Crystal	Case	Functional	Remark	Solution energy (taking up bixbyite Dy2O3 and giving off monoclinic HfO2) [eV per Dy]
freestanding (001)-oriented HfO2 thin film 6 cation layers thick, cut from the ferroelectric orthorhombic Pca2_1 phase	bulk P ∥ c, 1×2 cell, 2 × [OH⁻(ads) on the +P face, H⁺(ads) on the −P face] + 2 Dy_Hf + 1 V_O per 52 Å² cell, central layers doped	r²SCAN+rVV10	not checked against measurements; the doped film is only metastable	-0.118